Computed values

Compound; Symmetry; Functional; Remark; Result
LaScO₃–SrSnO₃ heterointerface grown on GdScO₃(001); -; a dielectric-dependent hybrid+SOC; -; "VBO (first layer − the second layer) 0.828 eV; computed energy gap of the first layer 6.21 eV; computed energy gap of the second layer 4.50 eV"
Mg (101̄1) deposited on MgO (100), coincidence cell 2; -; r2SCAN+rVV10; -; "shortest interatomic distance across the interface 2.20 angstrom; dipole-induced potential shift at the interface 2.04 eV"
LiTa6C6F2; P-4m2; r2SCAN, harmonic; -; "r2SCAN frequency of the lowest optical mode at Γ (negative values denote imaginary frequencies) 49 cm-1; frequency of the top phonon branch at Γ at the r2SCAN level, ignoring LO-TO splitting 637 cm-1; minimum r2SCAN phonon frequency at cell-doubling zone-boundary points (negative if imaginary) 15 cm-1; most negative vibrational frequency with the r2SCAN meta-GGA (0 if all frequencies are real) 0 cm-1; maximum phonon wavenumber at the r2SCAN level 733 cm-1; mean vibrational frequency from the r²SCAN functional 366 cm-1"
Sr₂SiB₂O₇; P4̄2₁m; r2SCAN meta-GGA; -; "misfit strain for the best symmetry-preserving match to Si(001) 6.3 %; ε_misfit for the best simple lattice match to Si(001) without symmetry breaking 6.3 %; misfit strain for the best simple lattice match to Si(001) 6.3 %"
Ti₂AlN (0001) deposited on SiGe (110); -; r2SCAN+rVV10; this method failed a lab check: work of separation; work of separation per unit area 3.84 J/m2
Fm-3m LaBi(100) on Fm-3m KBr(100); -; r2SCAN+rVV10; -; "shortest interatomic distance across the interface 3.28 angstrom; dipole-induced potential shift at the interface 1.74 eV"
In₀.₃₇₅Ga₀.₆₂₅As–In₀.₅₆₂₅Ga₀.₄₃₇₅P heterointerface grown on In₀.₁₂₅Ga₀.₈₇₅As(001); -; HSE06+SOC; -; "CBO (second layer − the first layer) 0.443 eV; VBO (first layer − the second layer) 0.547 eV; computed energy gap of the first layer 0.792 eV; computed energy gap of the second layer 1.78 eV"
P-6c2 BaTiSi3O9(0001) on R-3m GeSb2Te4(0001); -; r2SCAN+rVV10 with HSE06 band edges; -; "VBO (film − the substrate) -3.31 eV; CBO (film − the substrate) 1.53 eV"
monolayer α-In2Se3 (tetrahedral In down) on Nb2CS2; -; r2SCAN+rVV10; -; "energy per unit area to separate the interface into unrelaxed slabs 0.263 J/m2; monolayer–substrate separation 3.33 angstrom; contact work function 5.90 eV; change in E_vac after adding the 2D layer 0.743 eV"
ZnF₂ (100)/ZnPtF₆ (011̄2) heterointerface, coincidence cell 2; -; r2SCAN+rVV10 with HSE06 band edges; -; "VBO (film − the substrate) -1.14 eV; CBO (film − the substrate) 0.749 eV"
ZrNi₃ (101̄0) deposited on monoclinic HfO₂ (101̄); -; r2SCAN+rVV10; -; "shortest interatomic distance across the interface 1.95 angstrom; dipole-induced potential shift at the interface 0.467 eV"
P6/mmm LaZn5(10-10) on Fd-3m Ge(110), fit 3; -; r2SCAN+rVV10 with HSE06 band edges; this method failed a lab check: a barrier's change between two metals on one substrate; "n-SBH 0.641 eV; p-SBH 0.0302 eV"
monolayer SnSe on RuAl(110); -; r2SCAN+rVV10 with HSE06 band edges; "the sheet didn't stay whole; this method failed a lab check: a barrier's change between two contacts, against spectra"; "n-SBH 0.638 eV; p-SBH 0.907 eV"
CuAlTe₂ (110) deposited on cubic CdS (110); -; r2SCAN+rVV10; -; "work of separation per unit area 1.14 J/m2; shortest interatomic distance across the interface 2.25 angstrom; dipole-induced potential shift at the interface 0.0588 eV"
Ni₉Ge₂Si; P3̄m1; r2SCAN meta-GGA; -; formation energy per atom -0.23 eV atom⁻¹
Hf₉CdSn₂; P4/mmm; r2SCAN meta-GGA; -; "density ρ 12.64 g/cc; signed distance to the hull of all other phases (positive above) 37 meV atom⁻¹; cohesive energy (E_coh) 5.58 eV atom⁻¹; density of states at the Fermi energy 0.74 per eV per atom"